DFT results

| Crystal | Symmetry | Theory | Result |
|---|---|---|---|
| MoAgO3 | Pm-3m, cubic | DFT-PBEsol | density 7.19 g/cm³; states at Fermi level 0.23 per eV per atom |
| Ba3PCl3 | Pm-3m | DFT (r2SCAN) | density 3.48 g/cm³; energy above competing phases 42 meV/atom; cohesive energy 4.26 eV/atom |